According to r²SCAN+rVV10, O1 Sn1 (Pca2₁) (uniaxial strain ε = +1.5% along [100]) has an electron effective mass of 0.50 m_e. According to DFT-PBEsol, Hg1 S2 Te1 Zn2 (I4̄m2) has an electron effective mass of 0.06 m_e. At the DFT-PBEsol level, Li4Si2S5O (Cm) (remark: doubtful) shows an electron effective mass of 0.64 m_e. At the DFT-r2SCAN level, Cd2 In1 K1 S4 (I4̄2m) (remark: doubtful: it relaxed to a cell whose proportions differ from the given one's by over 8%) shows an electron effective mass of 0.18 m_e. According to DFT-HSE06, CuV2O6 (P-1) (-1% uniaxial strain along [001]) (remark: doubtful) has an electron effective mass of 2.35 m_e. According to DFT-r2SCAN, La4Ti3O12 (R-3) (+3.6% shear strain between [11-20] and [1-100]) has an electron effective mass of 1.64 m_e. At the DFT-PBEsol level, Cu2 Se4 Zn1 Zr1 (I4̄2m) shows an electron effective mass of 0.59 m_e. At the optB88-vdW level, Rb2I3BrF2 (Amm2) (Amm2 order with 0% unlike pairs) shows an electron effective mass of 0.38 m_e. According to mTASK, Mo1 O12 W3 (I4mm) (remark: doubtful) has an electron effective mass of 0.28 m_e. According to r²SCAN+D3(BJ)-ATM, C16H6S6 (C2/c) (at 6 GPa) has an electron effective mass of 1.84 m_e. According to MS-B86bl, Ca1 Nb2 Se6 (C2/m) has an electron effective mass of 1.17 m_e. At the HSE06+D3 level, As1 F1 O1 (Cc) ((100)-plane biaxial strain: +3%) shows an electron effective mass of 0.85 m_e. According to GLLB-SC, Hg1 Te6 Zn5 (P3m1) has an electron effective mass of 0.07 m_e. According to DFT-PBEsol, h-WO₃ (P6/mmm) has an electron effective mass of 0.24 m_e. In the lab, WO3 (P21/c) shows an electron mass of 0.9 m_e (298 K, approximate value). At the r²SCAN+rVV10 level, C₁₆H₁₁IO (P1) (remark: doubtful) shows an electron effective mass of 5.01 m_e. At the DFT-HSE06 level, C₂H₈CdN₂O₄Te₂ (P2₁/c) (external pressure of 8 GPa) (remark: doubtful) shows an electron effective mass of 1.18 m_e.